First-principles data

| crystal | symmetry | case | functional | remark | result |
|---|---|---|---|---|---|
| the reaction NbCp(CO)2* → NbCp(CO)* + CO* on Si-terminated NbSi2(10-12) | - | - | r²SCAN+rVV10//rev-vdW-DF2 | the same calculation in rev-vdW-DF2 missed its lab check; the surface itself rearranges | activation barrier from the adsorbed reactant 0.44 eV |
| reaction cyclo[CH2CH2CH2CH2CH2CH2CHCH]* → cyclo[CH2CH2CH2CHCH2CH2CHCH]* + H* on IrAl(110) | - | - | non-spin-polarized r²SCAN+rVV10//rev-vdW-DF2 | the same calculation in rev-vdW-DF2 missed its lab check; these minima needn't be the lowest | forward barrier from the local minimum just before the transition state 0.764 eV; reverse barrier from the local minimum just after the transition state 0.328 eV |
| clean Si(001)-2×1, strained by −1.5% in its plane | - | reaction Bi (second layer) + Si (top layer) → Bi (top layer) + Si (second layer) (direct exchange between the top two layers; the two bonded atoms swap places directly, with no adatom or vacancy to help), 2.29 nm² cell | transition-state theory on rev-vdW-DF2//r²SCAN+rVV10 | not checked against measurements | log10 of the rate constant of crossing the barrier in s⁻¹ (from an intermediate, 400 °C) 9.9; log10 of the rate constant of crossing the barrier in s⁻¹ (from an intermediate, 600 °C) 10.7; log10 of the rate constant of crossing the barrier in s⁻¹ (from an intermediate, 800 °C) 11.2; log10 of the rate constant of crossing the barrier in s⁻¹ (from an intermediate, 1000 °C) 11.5 |
| cerium-doped HfO2, antipolar orthorhombic phase (Pbca), dopant concentration 9.38% of cation sites | - | σ = 0, single SQS configuration, Hf29Ce3O64 | r2SCAN | - | shortest edge of the pseudocubic cell 5.053 Å; middle edge of the pseudocubic cell 5.107 Å; longest edge of the pseudocubic cell 5.257 Å |
| am-InGaZnO4 | - | In atom (neighbours O at 2.07, 2.10, 2.30, 2.34 and 2.61 Å; nearest metal Ga at 3.04 Å; 2.12 Å from the defect) with the most spin in its sphere at an O vacancy holding two H (charge +1; as H2; the missing O was bonded to 2 In and 1 Ga; nearest metals In at 2.1 Å, Ga at 2.3 Å, In at 3.0 Å, Ga at 3.7 Å and Ga at 3.8 Å) | r2SCAN | not checked against measurements; a learned potential made the glass; it may ionize in a larger cell; this method's Ga and In couplings were 30 to 70% too small in two measured radicals; the isotropic part lacks core polarization; this form is never the stable one in HSE06 | isotropic ¹¹⁵In hyperfine coupling 5879 MHz; principal ¹¹⁵In hyperfine value (smallest in size) 5804 MHz; principal ¹¹⁵In hyperfine value (middle in size) 5807 MHz; principal ¹¹⁵In hyperfine value (largest in size) 6027 MHz |
| wurtzite Al0.75Sc0.25N alloyed with La at 8.33% of the cation sites | - | unstressed, one Al32Sc12La4N48 SQS, +P to −P along the lowest unconstrained path located, 48 f.u. switched | LDA | not checked against measurements | switching barrier 59.3 meV per formula unit |
| CH3CH2CH3 on the Al/Rh-terminated (110) surface of RhAl | - | - | r²SCAN+rVV10//rev-vdW-DF2 | the same calculation in rev-vdW-DF2 missed its lab check | adsorption energy (negative if bound) -0.45 eV; formation energy (against CH4(g) and H2(g)) 1.06 eV |
| cobalt substituting for silicon at the Σ3 (112)[1-10] symmetric tilt grain boundary in fluorite CoSi2 | - | one antisite per 1.04 nm² of boundary area | r2SCAN | not checked against measurements; the fracture surfaces are metastable | Rice-Wang change in the work of separation per antisite atom (negative if embrittling) (antisite atom at its most stable site on either fracture surface) -0.76 eV; change in the work of separation per area (antisite atom at its most stable site on either fracture surface) -0.12 J/m²; free-surface segregation energy from a substitutional site in bulk CoSi2 (negative if bound) (antisite atom at its most stable site on either fracture surface) -1.55 eV |
| bare (100) face of TiN | - | N atom (in C2H6N; bonded to 2 C, and to Ti of the surface) of the adsorbed product of the step SiMe3(NMe2) → SiMe3* + NMe2*, areal coverage of 0.86 per square nanometer | r²SCAN on r²SCAN+rVV10 geometries | the product may have lower forms | Bader charge of N (ground state) -1.23 e |
| N at the Σ9 (114)[1-10] symmetric tilt grain boundary in bcc Mo | - | interstitial solute, N/A = 4.75 nm⁻² | r2SCAN | - | shortest N-Mo distance 2.10 Å; Bader charge of the N solute -1.51 e; expansion normal to the boundary, relative to the clean one 0.13 Å |
| 4-layer stack of H-MoTe2 in AbA BaB AcA CaC stacking | - | site order: bottom to top, uppercase = anion | r²SCAN+rVV10 | not checked against measurements | mean electrostatic potential at layer 2's atoms minus layer 1's (from the bottom) 5.4 mV; electron transfer upward from layer 1 to layer 2 -0.09 ×10¹² cm⁻²; mean electrostatic potential at layer 3's atoms minus layer 2's (from the bottom) -50.0 mV; electron transfer upward from layer 2 to layer 3 1.59 ×10¹² cm⁻²; mean electrostatic potential at layer 4's atoms minus layer 3's (from the bottom) -7.8 mV; electron transfer upward from layer 3 to layer 4 0.11 ×10¹² cm⁻² |
| corundum (Al2O3) | - | Cd-for-Al substitution, net spin moment: 1 μB for charge 0, 0 μB for charge -1 | HISS + one-dimensional multiphonon theory with HSE06 coupling | from an extrapolated curve; other routes probably dominate; depends on where the coupling is taken; such values missed their lab check badly, and real capture can be far faster | direct multiphonon capture cross-section at 300 K (hole capture at charge -1) 2.1e-15 cm² |
| pseudomorphic Au film on Pt(110) | - | θ = 1 ML | r²SCAN+rVV10 | the slab's magnetism may be an artefact | work function 5.23 eV; shortest distance from the first layer to substrate Pt 2.79 Å; Bader charge per atom of the first layer -0.01 e; magnitude of the top layer's Hirshfeld spin moment per atom 0.00 μB; top layer's d-band centre relative to the Fermi level -3.34 eV |
| reaction Rh(Me-amd)* + O* → Rh(CH3NC(CH3)NCH2)* + OH* on Rh(111) | - | Me-amd: N,N'-dimethylacetamidinate | rev-vdW-DF2 | this method puts whole depositions too far uphill | reaction energy (each species adsorbed separately) -0.08 eV |
| a C dangling bond (backed by three Si) near the interface of nitrided SiO2 on 4H-SiC(11-20) | - | 0.7 Å into the 4H-SiC from interface 2, total charge 0, reaction: C• + H2 → C-H + H | HSE06 | one path at one site in one model; this method missed its lab check | forward barrier 0.56 eV; reverse barrier 0.51 eV; reaction energy (final less initial state) 0.05 eV |
| Ir(111) surface reaction between an adsorbed hfac ligand and CH3CH2OH* that produces H(hfac)* and CH3CH2O* | - | Hhfac: hexafluoroacetylacetone (enol), hfac: hexafluoroacetylacetonate | RPBE//rev-vdW-DF2 | a lower minimum lies just before the saddle; the top lies below the separated reactants or products | activation barrier from the separately adsorbed reactants 0.16 eV |
| molybdenite (MoS2) | P63/mmc, No. 194 | P-O pair (P_S–O_S), 2H polytype, at the measured lattice, charge -1, atom: P with 3 Mo at 2.44 Å and 1 O at 2.81 Å, part of the defect | r²SCAN ΔSCF | such values missed their lab check, which had only other elements | core-level P 2p binding-energy shift (relative to P on S's site at charge -1) 0.00 eV; initial-state part of the P 2p shift (relative to P on S's site at charge -1) 0.01 eV; final-state (screening) part of the P 2p shift (relative to P on S's site at charge -1) -0.01 eV |
| clean (001) surface of germanium with 2×1 periodicity | - | reaction BH3(g) → BH2* + H* (dissociative adsorption; BH2 goes to the Sn atom and H to the Ge atom) at the two atoms of one dimer (bare Ge and bare Sn), periodic surface cell, 2.56 nm² | rev-vdW-DF2//r²SCAN+rVV10 | r2SCAN+rVV10 missed its lab check on barriers; the adsorbed state is at another site | activation barrier (from the adsorbed state) 0.47 eV |
| a-HfO2 (6.7 OH/nm²) | - | benzaldehyde adsorbed, simulation cell cross-section 1.19 nm² | transition-state theory on r²SCAN+rVV10 | not checked against measurements; one patch of a glass that a learned potential made | Arrhenius activation energy of molecular desorption (250 °C) 1.28 eV; log10 of the prefactor of molecular desorption in s⁻¹ (250 °C) 18.0; log10 of the rate constant of molecular desorption in s⁻¹ (150 °C) 2.8; log10 of the rate constant of molecular desorption in s⁻¹ (250 °C) 5.7; log10 of the rate constant of molecular desorption in s⁻¹ (350 °C) 7.6; log10 of the rate constant of molecular desorption in s⁻¹ (450 °C) 9.0 |
| gaseous Zr(NEtMe)3⁺ | - | singlet, rearranged, cation of: tris(ethylmethylamido)zirconium | ωB97X-D3(BJ) | - | zero-point energy 9.068 eV |
| C54 TiSi2 | - | - | r²SCAN+rVV10//rev-vdW-DF2 | not checked against measurements | harmonic free energy of formation at 200 °C -0.551 eV/atom; harmonic free energy of formation at 300 °C -0.550 eV/atom; harmonic free energy of formation at 400 °C -0.548 eV/atom |
| La-substituted polar orthorhombic HfO2 with La on 6.25% of cation sites and 1.56% of the O sites vacant to compensate it | - | fully relaxed, one Hf30La2O63 SQS, uniform shift-across (SA) switching path through Pbcm, O passing through the cation planes | LDA | the same calculation in r2SCAN+rVV10 missed its lab check; real films switch at far lower fields | intrinsic coercive field from the path's steepest slope (forward) 18.9 MV/cm; intrinsic coercive field from the path's steepest slope (backward) 18.2 MV/cm |
| oxygen vacancy with incorporated nitrogen near the interface between amorphous HfO2 and the amorphous In2O3 beneath it | - | in the amorphous In2O3, 2.4 Å away from interface 1 | HSE06 | one site in one model; a lower structure may be missing; includes a wider rearrangement of the stack; not checked against measurements | binding energy (positive if bound) relative to a free N atom (charge +2 before and after) 1.80 eV; binding energy (positive if bound) relative to a free N atom (Fermi level at the VBM of amorphous In2O3) 5.62 eV; binding energy (positive if bound) relative to a free N atom (Fermi level at mid-gap of amorphous In2O3) 3.59 eV; binding energy (positive if bound) relative to a free N atom (Fermi level at the CBM of amorphous In2O3) 1.80 eV |
| stack of monoclinic HfO2(001) between TaN(001) electrodes | - | - | r2SCAN | one small model of the interface | number of Bader electrons gained by the electrode per interface area -1.45 per nm² |
| pristine Mo(110) against AlN(0001) whose top-layer Al atoms carry NH2 (75%) or NH3 (25%) | - | initial uptake of MoO2Cl2 after the inhibitor bis(dimethylamino)dimethylsilane (100 Pa; a full layer wherever it stays), 10 Pa precursor partial pressure | transition-state theory on r²SCAN+rVV10 (no better than guessing on published processes) | this method missed its lab check on sticking probabilities; first steps on ideal surfaces, not a film's selectivity; the limits are for a further step that takes 1 s or no time; this approach missed its lab check on selectivity; uptake on AlN is rough; uptake on Mo(110) is rough | lower limit of log10 of the uptake rate on Mo(110) over that on AlN (250 °C) 2.1; lower limit of log10 of the uptake rate on Mo(110) over that on AlN (400 °C) 2.9; lower limit of log10 of the uptake rate on Mo(110) over that on AlN (550 °C) 3.4; upper limit of log10 of the uptake rate on Mo(110) over that on AlN (250 °C) 5.4; upper limit of log10 of the uptake rate on Mo(110) over that on AlN (400 °C) 5.5; upper limit of log10 of the uptake rate on Mo(110) over that on AlN (550 °C) 5.5 |
| TiO2 in the rutile structure with Si occupying 1 of the Ti sites in 8 formula units | - | coherent (110) epitaxy on IrO2, film symmetry Cm, indexed on the ideal rutile cell with a ≤ b | r²SCAN+rVV10 | not checked against measurements; for one orientation of the dopants; undoped rutile TiO2 comes out much too soft; includes local shifts around the defects | mean polar displacement of Ti along a 0.025 Å; mean polar displacement of Ti along b 0.025 Å; mean polar displacement of Ti along c 0.221 Å |
| amorphous In-Ga-Zn oxide (In:Ga:Zn = 1:4:1) | - | Ga atom (neighbours O at 1.93, 1.95, 1.98 and 2.02 Å; H at 1.56 Å; nearest metal Ga at 3.01 Å; 1.56 Å from the defect) at interstitial H (charge -1; as H on metal; nearest metals Ga at 1.6 Å, Zn at 2.5 Å, Ga at 2.7 Å, In at 2.9 Å and In at 3.3 Å) | r2SCAN | such values missed their lab check; a learned potential made the glass; usually not the lowest form at this charge | quadrupole coupling C_Q of ⁷¹Ga -22.6 MHz; field-gradient asymmetry η 0.55 |
| thermal ALD cycle MoCl4 → purge → SiH3CH3 → purge for MoSi2 on Si-terminated MoSi2(112) of the tetragonal phase | - | doses: 10 Pa for 2 s then 100 Pa for 10 s, with 5 s purges | a mean-field microkinetic model on RPBE//rev-vdW-DF2 (worse than guessing on published processes) | this model missed its lab check; some by-products' volatility is assumed; saturation is unsure, as dense layers rebuild the surface; no growth of MoSi2; that may be false, as this functional puts deposition too far uphill; not yet steady | net Mo growth per cycle (100 °C) 0.00 atoms/nm²; net Si growth per cycle (100 °C) 0.00 atoms/nm²; net Mo growth per cycle (200 °C) 0.00 atoms/nm²; net Si growth per cycle (200 °C) 0.00 atoms/nm² |
| gas-phase dissociative electron attachment e⁻ + Ir(acac) → Ir⁻ + acac | - | acac: acetylacetonato | ωB97M-V//ωB97X-D3(BJ) | not checked against measurements | thermochemical threshold energy at 0 K 1.70 eV |
| monoclinic ZrO2 | P21/c, No. 14 | N-for-O substitution, 4e Wyckoff site with mixed coordination by zirconium (3) and oxygen (1), ⟨d⟩ = 2.21 Å over all neighbours | DD-RSH-CAM | an unsure finite-size correction; the carriers may be the host's own; a charge may not be stable; this method missed its lab check | transition level above valence band (+5/+4) 1.31 eV; transition level below conduction band (+5/+4) 4.98 eV |
| RhSi | Pnma, No. 62 | freestanding 0.64-nm-thick (001)-oriented thin film, [100] transport at 300 K, 8 atomic layers, two Si-terminated surfaces with an as-cut outer Si–Rh interlayer distance of 0.93 Å | r2SCAN | not checked against measurements | ballistic conductance per width (Fermi level shifted by -0.2 eV) 2.26 G₀/nm; ballistic conductance per width (Fermi level shifted by -0.1 eV) 2.94 G₀/nm; ballistic conductance per width (Fermi level shifted by +0.1 eV) 1.98 G₀/nm; ballistic conductance per width (Fermi level shifted by +0.2 eV) 1.75 G₀/nm |
| MgO | Fm-3m | N on O's site next to a vacancy of O, in its lowest form at each charge | HSE06 | not checked against measurements | relaxation volume (charge 0) 5.6 Å³ |